Crystal; System; Method; Remark; Elastic stiffness constant C11 [GPa]; Elastic stiffness constant C22 [GPa]; Elastic stiffness constant C33 [GPa]; Elastic stiffness constant C23 [GPa]; Elastic stiffness constant C13 [GPa]; Elastic stiffness constant C12 [GPa]
vacancy-compensated In-doped Pca2₁ ZrO2, In on 6.25% of cation sites and vacancies on 1.56% of O sites; (001)-oriented film, ε = +2% (biaxial), one Zr30In2O63 special quasirandom structure, monodomain, x1 along the long cell axis, x3 along P referenced to fluorite; r2SCAN+rVV10; not checked against measurements; 248; 351; 346; 110; 76; 78